Simulation summary

formula	space group	case	functional	result
Rh₆CuNiAl₄	#139	(100) plane strained biaxially by -1.5%	DFT-HSE06	net magnetic moment 0.14 μB/atom
AgBi3O6	P2/m	-	DFT (LDA)	mean electron effective mass 1.97 m_e